DFT results

compound & case & method & remark & result \\
\hline
a-Si:H with 10 at.% H (H12Si108 model) & reaction Si-H + CH3OH → Si-OCH3 + H2 of one molecule with one Si-H bond, Si–H bond of 1.49 Å selected to give a low product energy, with 1 H and 3 Si around the attacked Si and 1 Si on the leaving H & transition-state theory on r2SCAN+rVV10 & not checked against measurements; a learned potential made the glass; some cells of the glass have a lower form; may be several orders of magnitude too high; no tunnelling or back reaction & log10 of the reaction rate per bond in s⁻¹ at 25 °C, in equilibrium with the gas at 1 bar -14.7 \\
hydroxylated monoclinic HfO2(-111), with 2.3 terminal OH and 2.3 bridging OH per nm² & reaction O-H* + O-SiH(NMe2)2* → (O)2SiH(NMe2)* + HNMe2 (later ligand exchange; following O-H* + SiH(NMe2)3 → O-SiH(NMe2)2* + HNMe2; the grafted Si is bonded to one O of the surface), 1.31 nm² supercell & r2SCAN+rVV10 & not checked against measurements & reaction energy to the infinitely separated products, at the most favorable site found 0.10 eV \\
amorphous Ga-Zn oxide (Ga:Zn = 2:1) & Zn atom (neighbours O at 1.92, 2.07, 2.08 and 2.11 Å; nearest metal Zn at 2.86 Å; 4.23 Å from the defect) at an O vacancy holding one H (charge 0; as H on metal; the missing O was bonded to 2 Ga and 1 Zn; nearest metals Zn at 1.7 Å, Ga at 2.1 Å, Ga at 2.5 Å, Ga at 3.0 Å and Ga at 3.2 Å) & r²SCAN & not checked against measurements; a learned potential made the glass; it may ionize in a larger cell; the isotropic part lacks core polarization; this form is never the stable one in HSE06 & Fermi contact term a_iso for ⁶⁷Zn 6.9 MHz; principal ⁶⁷Zn HFCC (smallest in magnitude) 6.8 MHz; principal ⁶⁷Zn HFCC (middle in magnitude) 6.9 MHz; ⁶⁷Zn hyperfine coupling Azz (largest-magnitude principal value) 7.1 MHz \\
zinc oxide (ZnO) & C at the O position, spin-polarized, total moment 0 μB at charge state +6 and 1 μB at charge state +5, not the lowest-energy structure but a metastable one at charge state +6 & HISS & one charge is never the lowest (negative U); an unsure charge correction; this method missed its lab check & (6+/5+) thermodynamic transition level above the valence band edge 1.43 eV; (6+/5+) thermodynamic transition level below the conduction band edge 2.03 eV \\